Q: What does PBEsol on r2SCAN+rVV10 geometries give for a free-standing Hf0.5Zr0.5O2 slab (parent phase: monoclinic P21/c, orientation: (-101), cation layers: 8) (Hf and Zr on alternating planes, each surface covered with 2 H2O per 35 Å² cell) (remark: not checked against measurements)?
A: The energy relative to the bulk monoclinic (P21/c) phase and free H2O at 0 K is 18.7 meV per cation.

Task: estimate the CCSD(T)//ωB97X-D3(BJ) result for the gas-phase oxidative addition CoCp(CO) + H2O → CoHCp(OH)(CO) (remark: the same calculation in ωB97M-V missed its lab check on transition metals' reaction enthalpies; a large T1 diagnostic).
Answer: reaction enthalpy at 298 K 5.0 kJ/mol